We ran r2SCAN on Co4 Hf1 Mn1 in F-43m and found that its maximum magnetic moment on an individual atom is 3.76 μB, its Js is 1.44 T, its Fermi-level spin polarization magnitude is 62 % and its energy change from FM to the most stable non-FM ordering is 97 meV per magnetic atom. We ran r2SCAN on the (10-10) B1 Ga3 Ti5 surface in P6₃/mcm and found that its surface energy γ is 2.0 J m⁻².